First-principles data

According to r2SCAN ΔSCF on r2SCAN+rVV10 geometries, an O atom (in C3H8O2V; bonded to V) of the adsorbed product of the step O-VO(OiPr)2* → O-VHO(OiPr)* + Me2C=O (earlier: VO(OiPr)3 binds at O-H and loses OiPr as iPrOH) on α-cristobalite SiO2 (101) with silanol number αOH = 4.9 nm⁻² (single silanols) (θ = 0.61 nm⁻²) (remark: its lab check passed, but had no case like this; the product may have lower forms) has an O 1s binding energy (referenced to the vacuum level of the adsorbate-free surface, calibrated to one measured line) of 536.90 eV, an O 1s chemical shift referenced to the substrate's own O 1s line of -1.07 eV, an O 1s CLS in the initial-state approximation, relative to the substrate peak of 0.20 eV and a final-state term of ΔEB(O 1s) relative to the substrate peak of -1.27 eV.

According to r2SCAN on HSE06 geometries, a pair made of a Si-on-Hf antisite defect and a Si-on-Hf antisite defect in zircon-type HfSiO4 (charge -1, spin 1/2, about C1 symmetry, nucleus: O with 2 Si at 1.66 to 1.68 Å and 1 Hf at 2.51 Å, 2.9 Å from the atom with the most spin) (remark: this charge is never the stable one) has a ¹⁷O quadrupolar coupling constant CQ of -4.50 MHz and a spin density integrated over the atom's Voronoi cell of 0.050 electrons.

At the ωB97M-V//ωB97X-D3(BJ) level, the gas-phase dissociation Nb(tBu)F4⁻ → Nb(tBu)F3 + F⁻ (remark: not checked against measurements) shows a fragmentation energy at 0 K of 3.68 eV.

At the r²SCAN level, an O atom (bonded to 1 In and 3 Zn; 3.92 Å from the defect) at an O vacancy holding one H (charge +1; as H on metal; the missing O was bonded to 1 In, 1 Ga and 1 Zn; nearest metals Zn at 1.9 Å, In at 2.2 Å, In at 3.0 Å, Zn at 3.1 Å and Zn at 3.1 Å) in amorphous In-Ga-Zn oxide (In:Ga:Zn = 2:1:3) (remark: such values missed their lab check; a learned potential made the glass; includes a lasting rearrangement of the glass) shows a ¹⁷O NMR quadrupolar coupling parameter C_Q of -2.98 MHz and a quadrupolar asymmetry parameter ηQ of 0.81.

At the r2SCAN+rVV10 on rescaled r2SCAN geometries level, O_i migration in NbSi2 in P6_222 (remark: not checked against measurements; reaching this path from the most stable site may cost more) shows a 3D migration energy barrier Em without zero-point correction of 0.89 eV and a ZPE-corrected 3D migration barrier (ZPE from r2SCAN) of 0.87 eV.

At the r²SCAN level, an O atom (bonded to 3 In and 1 Zn; 2.50 Å from the defect) at interstitial H (charge +1; as a hydroxyl; nearest metals In at 2.6 Å, In at 2.6 Å, In at 2.7 Å, In at 2.7 Å and In at 2.8 Å) in amorphous In-Ga-Zn oxide (In:Ga:Zn = 5:1:3) (remark: such values missed their lab check; a learned potential made the glass) shows a ¹⁷O NMR quadrupolar coupling parameter C_Q of -1.91 MHz and a quadrupolar asymmetry parameter ηQ of 0.30.

According to scalar-relativistic r2SCAN, the isolated neutral Ta–Hg diatomic system (lowest-lying state found, unrestricted orbitals) has a Nα − Nβ at R = 1 Å of 5, a Nα − Nβ at R = 1.1 Å of 5, a Nα − Nβ at R = 1.2 Å of 5, a Nα − Nβ at R = 1.3 Å of 5, a Nα − Nβ at R = 1.4 Å of 5 and a Nα − Nβ at R = 1.5 Å of 5.

At the PBEsol + non-self-consistent spin-orbit coupling on rescaled r2SCAN geometries level, a free-standing 0.71 nm thick (0001) film of WC in P-6m2 (5 atomic layers thick, W-terminated top and bottom, top side covered with 6.8 ordered O adatoms per nm², current in the [11-20] direction at 300 K) (remark: not checked against measurements) shows a ballistic electrical conductance per unit transverse length of 4.46 G₀/nm, a Sharvin conductance per unit cross section GSh/A of 0.489 ×10¹⁵ S/m², a ballistic conductance per unit area relative to bulk of 1.64, a conductivity relative to bulk at the same constant relaxation time of 1.45 and a fraction of the adsorbate-free film's ballistic conductance along the same lattice direction of 0.730.

At the HSE06 level, Au replacing B in cubic BAs in F-43m shows a shortest Au–As separation, defect charge +1 of 2.33 angstrom, a magnitude of the Au displacement from its lattice site for defect charge +1 of 0.15 angstrom, a shortest Au–As separation, defect charge 0 of 2.33 angstrom, a magnitude of the Au displacement from its lattice site for defect charge 0 of 0.11 angstrom, a shortest Au–As separation, defect charge -2 of 2.30 angstrom and a magnitude of the Au displacement from its lattice site for defect charge -2 of 0.08 angstrom.

According to harmonic transition-state theory on RPBE//rev-vdW-DF2, the reaction Ti(CH3)2Cp2* → Ti(CH2)(CH3)Cp2* + H* on N/Ti-terminated TiN(100) (remark: the reactant is unbound in this method, so this means little) has a decadic logarithm of the forward rate coefficient in s⁻¹ at 200 °C of -3.9, a decadic logarithm of the forward rate coefficient in s⁻¹ at 300 °C of -1.2 and a decadic logarithm of the forward rate coefficient in s⁻¹ at 400 °C of 0.6.

According to HSE06 on r2SCAN geometries, an In atom (neighbours O at 2.05, 2.06, 2.08, 2.12 and 2.57 Å; nearest metal In at 3.04 Å; 2.8 Å from the defect) at an O vacancy with one H 2.8 Å away (charge 0; as H on metal; the missing O was bonded to 1 In and 2 Ga; the metals nearest to the vacant site are Ga at 2.1 Å, In at 2.2 Å, Ga at 2.6 Å, In at 2.8 Å and Ga at 3.2 Å) in amorphous indium-gallium oxide (1:5 In:Ga) (remark: not checked against measurements; a learned potential made the glass; this method's Ga and In couplings were 30 to 70% too small in two measured radicals; the isotropic part lacks core polarization; this form is never the stable one in HSE06) has an isotropic ¹¹⁵In HFCC of 626 MHz, a smallest-magnitude eigenvalue of the In-115 hyperfine matrix of 601 MHz, an intermediate-magnitude principal value of the ¹¹⁵In hyperfine tensor of 606 MHz and a largest-magnitude eigenvalue of the In-115 hyperfine matrix of 672 MHz.

According to HSE06 on r2SCAN geometries, a Ga atom (bonded to 4 O at 1.82 to 1.87 Å) in amorphous phase of In-Ga-Zn-O with 1:4:1 cation stoichiometry (quenched sample no. 7, free of defects) (remark: such values missed their lab check; a learned potential made the glass) has a NQCC C_Q for Ga-71 of -4.4 MHz.